{"formula": "AlCuNi3Y", "sg": "P2/m, #10", "xc": "r2SCAN meta-GGA", "imaginary part of the interband dielectric function at 3 eV": 9.6, "imaginary part of the interband dielectric function at 5 eV": 5.8}
{"formula": "Rh2Ga", "sg": "P63/mmc", "xc": "r2SCAN meta-GGA", "imaginary part of the interband dielectric function at 3 eV": 10, "imaginary part of the interband dielectric function at 5 eV": 7.5}
{"formula": "La2Rh2Pd4B", "sg": "P4/mmm", "xc": "r2SCAN meta-GGA", "imaginary part of the interband dielectric function at 3 eV": 15, "imaginary part of the interband dielectric function at 5 eV": 12}
{"formula": "In2Mg6Zn", "sg": "P-62m, #189", "xc": "r2SCAN meta-GGA", "imaginary part of the interband dielectric function at 0.5 eV": 53, "imaginary part of the interband dielectric function at 0.75 eV": 48, "imaginary part of the interband dielectric function at 1 eV": 49, "imaginary part of the interband dielectric function at 1.25 eV": 46, "imaginary part of the interband dielectric function at 1.5 eV": 68, "imaginary part of the interband dielectric function at 2 eV": 28}
{"formula": "Tm4Ir7Ge6", "sg": "Im-3m", "xc": "r2SCAN meta-GGA", "imaginary part of the interband dielectric function at 0.5 eV": 20, "imaginary part of the interband dielectric function at 0.75 eV": 11, "imaginary part of the interband dielectric function at 1 eV": 11, "imaginary part of the interband dielectric function at 1.25 eV": 8.5, "imaginary part of the interband dielectric function at 1.5 eV": 11, "imaginary part of the interband dielectric function at 2 eV": 16}
{"formula": "NiPTa4", "sg": "I422, #97", "xc": "r2SCAN meta-GGA", "imaginary part of the interband dielectric function at 3 eV": 19, "imaginary part of the interband dielectric function at 5 eV": 12}
{"formula": "MnTa4W", "sg": "P4/mmm, #123", "xc": "r2SCAN meta-GGA", "imaginary part of the interband dielectric function at 0.5 eV": 50, "imaginary part of the interband dielectric function at 0.75 eV": 29, "imaginary part of the interband dielectric function at 1 eV": 27, "imaginary part of the interband dielectric function at 1.25 eV": 30, "imaginary part of the interband dielectric function at 1.5 eV": 32, "imaginary part of the interband dielectric function at 2 eV": 27}
{"formula": "Ga16Ru7Zr6", "sg": "Fm-3m, #225", "xc": "r2SCAN meta-GGA", "imaginary part of the interband dielectric function at 3 eV": 9.4, "imaginary part of the interband dielectric function at 5 eV": 10}